First-principles data

Crystal  Space group  Functional  Result
La2CuFeO6  R-3  HSEsol  net moment 0.30 μB/atom
Ti5TaOs4(105)  P4/mmm  r²SCAN  surface energy 2.92 J/m2
Ca122(105)  I4/mmm  r²SCAN  surface energy 0.69 J/m2
Zn3TeSe2  Cc  HSEsol  energy of formation -0.76 eV/atom